{"compound": "orthorhombic WP", "system": "(001) slab, film thickness 6.3 Å", "method": "GGA-PBEsol", "work function [eV]": 4.93}
{"compound": "orthorhombic W₅Mo", "space_group": "Cmmm, No. 65", "system": "(010) slab, film thickness 4.5 Å", "method": "r2SCAN+SOC", "work function [eV]": 4.66}
{"compound": "AgPb", "space_group": "Pm-3m", "system": "(110) surface, 7.8 Å film", "method": "GGA-PBE", "work function [eV]": 4.10}
{"compound": "orthorhombic W₂MoSi₆", "space_group": "C222, No. 21", "system": "(001) slab, film thickness 6.6 Å", "method": "GGA-PBE", "work function [eV]": 4.35}
{"compound": "hexagonal MoAl₅", "space_group": "P6₃22, No. 182", "system": "(101̄0) slab, film thickness 8.5 Å", "method": "GGA-PBE", "work function [eV]": 4.10}
{"compound": "orthorhombic Hf₂Ti₇", "space_group": "Amm2, No. 38", "system": "(010) slab, film thickness 13.6 Å", "method": "GGA-PBE", "work function [eV]": 4.17}
{"compound": "PbO", "system": "aluminum replacing lead in a sheet, x_Al = 6.25%", "method": "PBE+D3(BJ)", "work function [eV]": 2.25}
{"compound": "CdSnAs2", "space_group": "R-3m", "system": "(11-20) surface, 8.0 Å film", "method": "optB88-vdW", "work function [eV]": 4.83}
{"compound": "orthorhombic LiB₂C₄", "space_group": "Amm2, No. 38", "system": "(010) slab, film thickness 7.9 Å", "method": "RPBE", "work function [eV]": 5.76}
{"compound": "monoclinic MoReS₄", "space_group": "Cm, No. 8", "system": "two-dimensional structure, layer number N = 1", "method": "GGA-PBE", "work function [eV]": 4.46}
{"compound": "Ga2AlB2P5", "space_group": "R3m", "system": "(11-20) surface, 5.4 Å film", "method": "PBE+D3(BJ)", "work function [eV]": 4.92}
{"compound": "trigonal Ti₃CN₂", "space_group": "P3̄m1, No. 164", "system": "(101̄0) slab, film thickness 10.5 Å", "method": "DFT-LDA", "work function [eV]": 4.11}
{"compound": "orthorhombic TiAl₂", "space_group": "Cmmm, No. 65", "system": "(010) slab, film thickness 12.2 Å", "method": "r²SCAN", "work function [eV]": 4.34}
{"compound": "monoclinic Nb₂CN", "space_group": "C2/m, No. 12", "system": "(100) slab, film thickness 6.7 Å", "method": "GGA-PBE", "work function [eV]": 3.38}
{"compound": "Au2AgSn", "space_group": "Cmcm", "system": "(001) surface, 7.4 Å film", "method": "GGA-PBEsol", "work function [eV]": 4.70}
{"compound": "orthorhombic Fe₃CoPdNi", "space_group": "Amm2, No. 38", "system": "(010) slab, film thickness 5.5 Å", "method": "GGA-PBEsol", "work function [eV]": 4.80}
{"compound": "HfSnSe₃S", "system": "two-dimensional structure", "method": "GGA-PBE", "work function [eV]": 6.06}
{"compound": "orthorhombic CrB", "system": "(001) slab, film thickness 5.8 Å", "observed": "CrB (Cmcm): work function 3.03 eV (298 K)", "method": "GGA-PBEsol", "remark": "doubtful", "work function [eV]": 4.71}
{"compound": "VS2", "system": "Hf substituting for V in a sheet, 1 in 12", "method": "GGA-PBEsol", "work function [eV]": 5.58}
{"compound": "rhombohedral Ti₃NbN₄", "space_group": "R3̄m, No. 166", "system": "(112̄0) slab, film thickness 6.0 Å", "method": "DFT-LDA", "work function [eV]": 3.65}
{"compound": "orthorhombic FeNiB₂", "space_group": "Amm2, No. 38", "system": "(010) slab, film thickness 4.4 Å", "method": "GGA-PBE", "work function [eV]": 4.70}
{"compound": "delta-TiH₂", "space_group": "Fm3̄m, No. 225", "system": "(110) slab, film thickness 10.8 Å", "method": "BLYP", "work function [eV]": 3.02}
{"compound": "L10 FePt", "space_group": "P4/mmm, No. 123", "system": "(110) slab, film thickness 7.6 Å", "method": "GGA-PBEsol", "work function [eV]": 5.07}
{"compound": "hexagonal TiS", "space_group": "P6₃/mmc, No. 194", "system": "(101̄0) slab, film thickness 5.5 Å", "method": "GGA-PBEsol", "work function [eV]": 3.96}